First-principles data

Q: What does r2SCAN give for Ta interstitial migration in monoclinic zirconium dioxide (path: the lowest for long-range travel along one line, charge +2) (remark: a rival form or path lies close; not checked against measurements)?
A: The migration volume (positive if pressure raises the barrier) is -0.1 Å³.

Q: What does RPBE give for vacancy-mediated Cr diffusion on the Ag sublattice in Ag (elemental silver) (path: the lowest for long-range travel) (remark: a rival form or path lies close; the same calculation in PBEsol missed its lab check)?
A: The migration volume (positive if pressure raises the barrier) is 3.3 Å³, the slope of the migration barrier with tensile biaxial strain in the (111) plane (minimum over orientations) is -25 meV/%, the slope of the migration barrier with tensile biaxial strain in the (111) plane (maximum over orientations) is -11 meV/%, the slope of the migration barrier with tensile strain under uniaxial stress along [100] (minimum over orientations) is -45 meV/% and the slope of the migration barrier with tensile strain under uniaxial stress along [100] (maximum over orientations) is 19 meV/%.

Q: What does r2SCAN give for vanadium interstitial migration in sinoite (disilicon dinitride oxide) (path: the lowest for long-range travel along one line, charge +2) (remark: a rival form or path lies close; not checked against measurements)?
A: The migration volume (positive if pressure raises the barrier) is 8.3 Å³.

Q: What does HSE06 give for Ge interstitial migration in GaAs (gallium(III) arsenide) (path: the lowest for long-range travel, charge 0) (remark: the same calculation in r2SCAN missed its lab check)?
A: The migration volume (positive if pressure raises the barrier) is -3.9 Å³, the slope of the migration barrier with tensile biaxial strain in the (001) plane (minimum over orientations) is 19 meV/%, the slope of the migration barrier with tensile biaxial strain in the (001) plane (maximum over orientations) is 23 meV/%, the slope of the migration barrier with tensile strain under uniaxial stress along [110] (minimum over orientations) is 1 meV/% and the slope of the migration barrier with tensile strain under uniaxial stress along [110] (maximum over orientations) is 22 meV/%.